Computed values

Rb₂TeO₂F₄(110) surface (space group C2/m), 5.2 Å slab | HISS | conduction band minimum below the vacuum level: 1.2 eV
Ta₆GeSe₁₁ (space group P-62m), close dopant pair | SG4 | near-Fermi-level density of states (DOS, window half-width ≈ 0.4 eV): 0.667 states/eV per atom
Hg2Zn4S3Se3 (space group P1), neutral S interstitial, 24-atom cell, from the pure elements | DFT (r2SCAN) | formation enthalpy: 1.6 eV
La2ScPd4Si3 (space group P-4m2), neutral La vacancy, 30-atom cell, from the pure elements | r2SCAN+SOC (remark: doubtful: it includes the strain energy of another functional's geometry) | formation enthalpy: 3.9 eV
Ca5Mg (space group P-6m2) | PET-OMAD-S (machine-learned potential) | formation enthalpy: 0.0 eV atom⁻¹
PuOsB4 (space group Cmmm), (010) surface, 14.1 Å film | DFT (PBEsol) (remark: not the ground state) | magnetization M: 0.7 μB/atom
Ti2FePtSb2 (space group I-42d), (110) surface, 4.3 Å film | hybrid DFT (HSE06) | calculated VBM–CBM gap: 0.9 eV
BaSn2Te3 (space group C2/c) | DFT (LDA) (remark: doubtful: it includes the strain energy of another functional's geometry) | formation enthalpy: -0.7 eV atom⁻¹
Y₃Mn₂Ge₇ (space group Cmmm) | hybrid DFT (HSE06) | formation enthalpy: -0.2 eV atom⁻¹
Mn₃Al₉Si (space group P6₃/mmc), Zn_{Al} (13-fold site), site fraction 1/18 | hybrid DFT (HSE06) (remark: doubtful: the moment doesn't fit the electron count, so bands are partly filled on this k-mesh) | calculated energy separation between the highest filled and lowest empty states: 0.000 eV | net spin magnetisation per cell: 12.25 μB | highest spin magnetic moment among all atomic sites: 2.879 μB
BaSr₈Ca₄ (space group I4/m) | SOGGA | near-Fermi-level density of states (DOS, window half-width ≈ 0.4 eV): 1.391 states/eV per atom
TiMo2Ge6 (space group C222), Al substituting for Ge (next to 5 Ge, 2 Mo and 3 Ti), 1 in 24 | vdW-DF2 | near-Fermi-level density of states (DOS, window half-width ≈ 0.4 eV): 0.417 states/eV per atom